DFT results

Calculations on SrB2MnO6 in R-3 with r²SCAN yield a largest spin moment on one atom of 2.671 μB.

Calculations on the (10-10) surface of Hf2Mn3Fe in P63/mmc (8.3 Å film) with r²SCAN (remark: doubtful) yield a mean distance to the nearest neighbour of 2.617 Å, a distance between the film's outermost nuclei of 7.385 Å and a shortest distance between two atoms of 2.492 Å.

Calculations on Cs2YbBr4 in I4/mmm with GGA-PBEsol yield an elastic Debye temperature of 127.0 K.

With r²SCAN+rVV10, we obtain for Li on the Al site (Li_Al) in L12 TiAl3 (1 out of 24) a density of states within about 0.4 eV of the Fermi level of 0.483 states/eV per atom.

With HSE, we obtain for YAgOSe (11-20) in R-3m (t_film = 5.9 Å) (remark: doubtful: the cells may differ in a second way, such as a distortion that only some of them made, so their differences needn't come from the stated change) an electron affinity of 3.04 eV.

With HSE, we obtain for Nb2CSb (11-20) in R-3m (t_film = 11.4 Å) a work function of 4.01 eV.

With GGA-PBEsol, we obtain for a neutral missing Rh atom (V_Rh) in half-Heusler HfRhAs in F-43m (vs. pure elements, 24 atoms/cell) a formation energy of 2.40 eV.

Experiment gives InS (Pnnm) a formation enthalpy of -138.1 kJ/mol (298.15 K). With PET-MAD-S 1.6 (machine-learned potential), we obtain for orthorhombic InS in Pnnm a formation energy of -0.72 eV per atom.

Calculations on Pt4Pd4Bi (100) in I4/mmm (t_film = 8.5 Å) with MACE-MPA-0 (machine-learned potential) yield a surface energy of 1.52 J/m².

Calculations on the (100) surface of V2Pd5 in C2/c (12.1 Å film) with GGA-PBEsol yield a density of states within about 0.2 eV of the Fermi level of 1.040 states/eV per atom, a spin polarisation near the Fermi level of 22.36 % and a largest spin moment on one atom of 1.106 μB.

With r²SCAN+D3(BJ)-ATM, we obtain for Ta2MoS5Se in Cm a density of states within about 0.4 eV of the Fermi level of 0.552 states/eV per atom.

With r²SCAN, we obtain for Cu substituting for Fe (next to 8 Fe) in Fe5Co3 in R-3m (1 in 20) a lattice constant a of 4.014 Å, a lattice constant c of 19.66 Å, a mean distance from the doped site to its 8 nearest neighbours of 2.472 Å and a change in volume per atom of 0.334 %.

Calculations on Be on the Pt site (Be_Pt) in Pt3In2 in P63/mmc (1 out of 24) with PET-MAD-S 1.6 (machine-learned potential) yield a substitution energy of 0.31 eV.

Calculations on a neutral Zn interstitial (Zn_i) in Sr4Zn3Ge in Pmm2 (periodic cell with 32 atoms) with r²SCAN yield a density of states within about 0.4 eV of the Fermi level of 0.652 states/eV per atom.

With HSE, we obtain for Mg2Rh3Si in Cmmm a density of states within about 0.4 eV of the Fermi level of 0.179 states/eV per atom.

With HSE, we obtain for Hf2Pt3 (001) in I4/mmm (t_film = 21.8 Å) a work function of 5.22 eV.